First-principles data

Task: estimate the DFT (LDA) result for rocksalt-structured AlN with 25% of its cation sites taken by Mg and 25% by Hf (stress-free, one quasi-random Al24Mg12Hf12N48 cell) (remark: the same calculation in r2SCAN+rVV10 missed its lab check).
Answer: ΔE vs. wurtzite (B4) -62.8 meV per formula unit

Q: What does DFT (r2SCAN) give for cubic (B1) Al₀.₇₅Sc₀.₂₅N with 4.17% cation-site Be and 4.17% anion-site O substitution (stress-free, one quasi-random Al34Sc12Be2N46O2 cell) (remark: the same calculation in r2SCAN+rVV10 missed its lab check)?
A: The ΔE vs. wurtzite (B4) is 216.0 meV per formula unit.